First-principles data

| Crystal | System | Theory | Remark | Result |
|---|---|---|---|---|
| gallium(III) antimonide | substitutional B impurity at the Ga site, neutral, defect concentration 1 × 10²⁰ cm⁻³ | HSE06 (partly with r²SCAN force constants) + T-matrix and Boltzmann transport | the same calculation in r2SCAN missed its lab check | avg. phonon-defect relaxation rate 1/τ_def (f = 0.5 THz) 0.034 ns⁻¹; avg. phonon-defect relaxation rate 1/τ_def (f = 1 THz) 0.74 ns⁻¹; avg. phonon-defect relaxation rate 1/τ_def (f = 1.5 THz) 12 ns⁻¹; avg. phonon-defect relaxation rate 1/τ_def (f = 2 THz) 51 ns⁻¹; avg. phonon-defect relaxation rate 1/τ_def (f = 3 THz) 61 ns⁻¹ |
| barium-doped Hf0.5Zr0.5O2 in the polar Pca2_1 phase, Ba on 3.12% of cation sites with compensating V_O on 1.56% of O sites | σ = 0, one Zr16Hf15BaO63 SQS supercell, coherent polarization reversal with polar/spacer layer exchange | DFT-PBEsol | the same calculation in r2SCAN+rVV10 missed its lab check; real films switch at far lower fields | forward-switching intrinsic Ec, from the steepest gradient of the energy–polarization path 11.6 MV/cm; backward-switching intrinsic Ec, from the steepest gradient of the energy–polarization path 10.1 MV/cm |
| W (110), bare | reaction Zr(NMe2)4 → C8H23N4Zr* + H* (by C-H scission; Zr(NMe2)4 = tetrakis(dimethylamido)zirconium), 1.13 nm² of surface per supercell | r²SCAN+rVV10 | this method missed its lab check on barriers | energy barrier with respect to the adsorbed state 0.39 eV; TS energy relative to separated reactants -3.78 eV |
| interstitial H near the interface of orthorhombic Hf0.5Zr0.5O2(100) on amorphous SiO2 | 4.0 Å into the orthorhombic Hf0.5Zr0.5O2 from interface 2, bonded to 1 O at charge +1, bonded to 2 Hf + 1 Zr at charge -1 | TASK | one site in one model; the same calculation in HSE06 missed its lab check | trap level Et(+1/-1) referenced to EV of orthorhombic Hf0.5Zr0.5O2 3.54 eV |